First-principles data

PdPbLi$_4$O$_6$ [C2, monoclinic]
functional: DFT-r2SCAN
stiffness coefficient c$_{46}$: -25.8 GPa

V$_3$CrS$_8$ [P-6m2, hexagonal]
functional: r2SCAN+rVV10
G-modulus: 30.0 GPa
elastic modulus (E): 74.7 GPa
Poisson's ratio (μ): 0.25
density: 3.70 g cm⁻³
incompressibility K: 33.5 GPa
elastic anisotropy (universal index): 5.9

TaPt2Zn2 [Cmmm]
functional: DFT-r2SCAN
electronic density of states N(E$_F$) with SO coupling: 0.34 per eV per atom
cohesion energy calculated with SO coupling: 4.64 eV per atom

NiHoGe$_3$ [Cmmm, orthorhombic]
functional: DFT-r2SCAN
stiffness coefficient c$_{11}$: 195 GPa
stiffness coefficient c$_{12}$: 71.2 GPa
stiffness coefficient c$_{13}$: 50.5 GPa
stiffness coefficient c$_{22}$: 265 GPa
stiffness coefficient c$_{23}$: 52.6 GPa
stiffness coefficient c$_{33}$: 187 GPa

Np(HF2)F4 [C2/m]
functional: r2SCAN+rVV10
average Np Bader charge: 3.04 e
average H Bader charge: 0.76 e
average F Bader charge: -0.63 e

MgHoRbCl$_6$ [P-31c, trigonal]
functional: r2SCAN+rVV10
ΔH$_f$: -2.47 eV per atom

In$_3$V$_2$Nb$_4$C$_3$ [C2/c, monoclinic]
functional: DFT-r2SCAN
ΔH$_f$: -0.47 eV per atom

CuHf$_2$LaP$_4$ [Cmcm, orthorhombic]
functional: DFT-r2SCAN
lightness (L*): 75
CIELAB a* (+ red, − green): 0.00
CIE 1976 b* coordinate: -1
chroma C*: 1

Cr$_4$CoCuS$_8$ [F-43m, cubic]
functional: DFT-r2SCAN
Co–S nearest-neighbor distance: 2.25 Å
Cu–S nearest-neighbor distance: 2.26 Å
Cr–S nearest-neighbor distance: 2.38 Å

Ni$_9$CaSi$_3$ [C2/m, monoclinic]
functional: DFT-r2SCAN
imaginary part of the dielectric constant due to interband transitions at 0.5 eV: 103
imaginary part of the dielectric constant due to interband transitions at 0.75 eV: 64
imaginary part of the dielectric constant due to interband transitions at 1 eV: 44
imaginary part of the dielectric constant due to interband transitions at 1.25 eV: 34
imaginary part of the dielectric constant due to interband transitions at 1.5 eV: 29
imaginary part of the dielectric constant due to interband transitions at 2 eV: 19

Mg2Zn3Ga [Cm]
functional: DFT-r2SCAN
G-modulus: 31.6 GPa
elastic modulus (E): 81.8 GPa
Poisson's ratio (μ): 0.30
density: 5.08 g cm⁻³
incompressibility K: 65.3 GPa
elastic anisotropy (universal index): 1.2

Cu$_9$ZrMg$_2$ [R-3m, rhombohedral]
functional: DFT-r2SCAN
imaginary part of the dielectric constant due to interband transitions at 3 eV: 7.7
imaginary part of the dielectric constant due to interband transitions at 5 eV: 5.7

Bi$_2$Zr$_3$HfSb$_2$ [P3m1, trigonal]
functional: r2SCAN+rVV10
ΔH$_f$: -0.58 eV per atom

VP$_2$O$_7$ [Fdd2, orthorhombic]
functional: r2SCAN+U shifted to the HSE06 gap
long-wavelength refractive index: 1.67
high-frequency dielectric constant ε$_∞$: 2.77
index of refraction at 589 nm: 1.68
long-wavelength refractive-index anisotropy: 0.151
refractive-index anisotropy at 589 nm: 0.162
Abbe number: 52

BiGa$_3$In$_2$ [C2/m, monoclinic]
functional: DFT-r2SCAN
n(In 5s) per atom summed over filled states: 1.3
occupied In 5s band center relative to the Fermi level: -4.72 eV
n(In 5p) per atom summed over filled states: 1.6
n(Ga 4s) per atom summed over filled states: 1.1
occupied Ga 4s band center relative to the Fermi level: -6.25 eV
n(Ga 4p) per atom summed over filled states: 2.0

MnGeTeO$_6$ [P-31c, trigonal]
functional: r2SCAN+U
mean combined spin moment of each Mn atom and the polarization it induces: 5 μB

ScY$_2$Se$_4$ [Imma, orthorhombic]
functional: r2SCAN+rVV10
average volume per atom: 25.0 Å³/atom

PaMnSe$_3$ [Cmcm, orthorhombic]
functional: DFT-r2SCAN
principal component of the electric field gradient at the manganese site: -3.79 ×10²¹ V/m²
(V$_{xx}$ − V$_{yy}$)/V$_{zz}$ at the Mn site: 0.01
magnitude of the Mn quadrupole coupling constant: 30.2 MHz
highest Mn NQR frequency: 9.06 MHz

Ti$_2$BC [Cmcm, orthorhombic]
functional: DFT-r2SCAN
imaginary part of the dielectric constant due to interband transitions at 3 eV: 15
imaginary part of the dielectric constant due to interband transitions at 5 eV: 9.5

CaNiSnO$_9$P$_2$ [Pnma, orthorhombic]
functional: r2SCAN+U
volume scaling exponent of the magnetic moment: 0.01
incompressibility K: 64.1 GPa

FeCoCdF$_6$ [P4$_2$nm, tetragonal]
functional: r2SCAN+U
average Bader volume of Cd: 14.2 Å3
average Bader volume of Co: 9.5 Å3
average Bader volume of Fe: 10.0 Å3
average Bader volume of F: 13.9 Å3

AgGeSeS$_2$ [C2/m, monoclinic]
functional: r2SCAN+rVV10
bulk modulus: 26 GPa

MnZnAsO$_6$ [P-31c, trigonal]
functional: r2SCAN+U
ΔH$_f$: -1.47 eV per atom

BaAs [C2/m, monoclinic]
functional: r2SCAN+rVV10
principal component of the electric field gradient at the barium site: 6.39 ×10²¹ V/m²
(V$_{xx}$ − V$_{yy}$)/V$_{zz}$ at the Ba site: 0.32
magnitude of the Ba quadrupole coupling constant: 36.5 MHz
highest Ba NQR frequency: 18.5 MHz
principal component of the electric field gradient at the arsenic site: 29.0 ×10²¹ V/m²
(V$_{xx}$ − V$_{yy}$)/V$_{zz}$ at the As site: 0.02

C$_{14}$H$_{18}$O$_3$ [P2$_1$, monoclinic]
functional: DFT-HSE06
computed bandgap: 4.37 eV

CoCr$_2$V$_8$ [C2/m, monoclinic]
functional: DFT-r2SCAN
n(V 3d) per atom summed over filled states: 4.0
occupied V 3d band center relative to the Fermi level: -1.63 eV
n(Cr 3d) per atom summed over filled states: 5.3
occupied Cr 3d band center relative to the Fermi level: -1.64 eV
n(Co 3d) per atom summed over filled states: 7.8
occupied Co 3d band center relative to the Fermi level: -2.40 eV

ZnCu$_2$Ca [P6$_3$/mmc, hexagonal]
functional: DFT-r2SCAN
C$_{abs}$/V of a small sphere in water (400–700 nm): 35 μm²/μm³
C$_{abs}$/V of a small sphere in water (700–1350 nm): 3.6 μm²/μm³

C$_{26}$H$_{32}$Cl$_2$MnN$_4$O$_2$ [P-1, triclinic]
functional: r2SCAN+rVV10
density-of-states mass of conduction electrons: 5.4 m_0
effective density of states for electrons at T = 300 K: 3.2e+20 cm⁻³
energy distance to the next-lowest conduction band with the same spin orientation: 0.00 eV
energy offset to the CBM of the other spin channel: 0.03 eV
m$_h$*: 4.4 m_0
density of states effective mass of holes: 4.0 m_0

La3Ir4Ga2 [C2/m]
functional: DFT-r2SCAN
N_5d(E$_F$) of La in states/(eV·La atom): 0.53
N_4f(E$_F$) of La in states/(eV·La atom): 0.065
N_5d(E$_F$) of Ir in states/(eV·Ir atom): 0.44
N_4s(E$_F$) of Ga in states/(eV·Ga atom): 0.046
N_4p(E$_F$) of Ga in states/(eV·Ga atom): 0.49

dizirconium silicide [I4/mcm, tetragonal]
functional: DFT-r2SCAN
remark: metallic, and in good metals electrons carry most of the heat
electronic thermal conductivity κ$_e$ at 300 K estimated using the Wiedemann-Franz law: 36 W/m-K
Pugh ratio (K/G): 1.38
longitudinal wave velocity: 6.56 km/s
shear wave velocity: 3.98 km/s
Debye sound velocity v$_D$: 4.40 km/s
T$_D$: 487 K
minimum lattice contribution to the thermal conductivity: 1.1 W/m-K

Ba2ScMoO6 [I4/mmm]
functional: r2SCAN+U
magnitude of the Sc quadrupole coupling constant: 10.7 MHz
highest Sc NQR frequency: 2.29 MHz
principal component of the electric field gradient at the molybdenum site: 5.53 ×10²¹ V/m²
(V$_{xx}$ − V$_{yy}$)/V$_{zz}$ at the Mo site: 0.01
magnitude of the Mo quadrupole coupling constant: 2.94 MHz
highest Mo NQR frequency: 0.882 MHz

Cu$_3$PtSc$_4$ [R-3m, rhombohedral]
functional: DFT-r2SCAN
bare intraband plasma frequency ħω_p: 4.49 eV
lowest plasmon energy ħω_pl: 12.98 eV
plasmonic figure of merit −ε′/ε″ at 633 nm: 0.62
total solar absorptance of an opaque surface: 40 %
fraction of daylight transmitted by a 10-nm-thick film: 55 %
spectral width of the hyperbolic regime: 0.00 eV